First-principles data

AlCrO3 (R32)
functional: DFT (r2SCAN)
formation energy: -2.85 eV per atom

Sr3Pd4H12 (strontium palladium hydride) (Im-3m)
functional: DFT (r2SCAN)
formation energy: -0.46 eV per atom

inverse Heusler Mn2CoSi
functional: DFT (r2SCAN)
formation energy: -0.32 eV per atom

NbMo4As4 (niobium molybdenum arsenide) (I4/m)
functional: r2SCAN+rVV10
formation energy: -0.42 eV per atom